Calculated properties

rhombohedral BaSrSe₂O₆ (R3̄); DFT (r2SCAN); min. optical phonon freq. at Γ (imag. as negative): 71.10 cm⁻¹; relative permittivity ε_r (electronic contribution, averaged over directions): 3.015; long-wavelength index of refraction (isotropic average): 1.736; n_e − n_o: -0.135
orthorhombic TiNbB₄ (Pmmm), 1 + 1 superlattice; DFT (PBEsol); resistivity ρ at 300 K: 5.5 micro-ohm cm
rhombohedral GaSbAs₂ (R3̄m); SOGGA; mean atomic volume: 20.8 Å3/atom
orthorhombic La₂Ag₃AuSi₄ (C222), at 4.5 GPa; HSE12; calculated bandgap: 0.00 eV
Cu2GeSeTe2 (Cmc21); DFT (r2SCAN); min. optical phonon freq. at Γ (imag. as negative): 38.91 cm⁻¹; average lattice thermal conductivity at 300 K: 5.398 W/(m K); lattice thermal conductivity (κ_xx + κ_yy + κ_zz)/3 at 300 K with one isotope per element: 5.490 W/(m K)
YCo2P2 (I4/mmm), -2.4% biaxial strain in the (100) plane; vdW-DF-cx; D(E) averaged from about 0.2 eV below to about 0.2 eV above E_F: 0.498 states/eV per atom; spin polarisation of the electronic states near the Fermi level: -13.00 %; max. atomic spin moment m_s: 0.608 Bohr magnetons
cubic MgLu₃O (Pm3̄m); DFT (r2SCAN); min. optical phonon freq. at Γ (imag. as negative): 101.6 cm⁻¹
rhombohedral Hf₂VMo₂ (R3̄m); hybrid DFT (HSE06); min. optical phonon freq. at Γ (imag. as negative): 118.1 cm⁻¹